[ωB97M-V/SMD//B3LYP-D4 with no outer waters] SnF6²⁻ (aq), six-coordinate octahedral, total spin 0: WBI of the Sn-F bond = 0.46
[ωB97M-V/SMD//B3LYP-D4 with no outer waters] [SnF3]⁻ dissolved in water, trigonal-pyramidal coordination, total spin 0: WBI of the Sn-F bond = 0.47